Computed values

Within PBEsol, Y$_{3}$Al in #194 is found to have a room-temperature resistivity of 106.3 μΩ cm. Re$_{3}$Ni in #194 was studied in PBEsol, where its room-temperature resistivity equals 8.9 μΩ cm. Within PBEsol, inverse perovskite Lu$_{3}$InN is found to have a room-temperature resistivity of 21.1 μΩ cm. WRh$_{3}$ in #194 was studied in r²SCAN, where its room-temperature resistivity equals 21.6 μΩ cm.